Computed values

1. H2O2 adsorbed on bare Rh(111), coverage 1.01 per nm², intact: RPBE (remark: at best metastable, as a reacted form is lower in r2SCAN+rVV10) shortest O(adsorbate)-Rh(surface) bond length 2.36 Å